First-principles data

When wurtzite aluminum nitride (P6$_{3}$mc) (density: 18, kelvin: 300, masses: electron 0.31 hole 1.78) is calculated with the equilibrium of donors and electrons, the distance of the Fermi level below the conduction band edge (E$_{c}$ − E$_{F}$) at 300 K is 0.72 eV.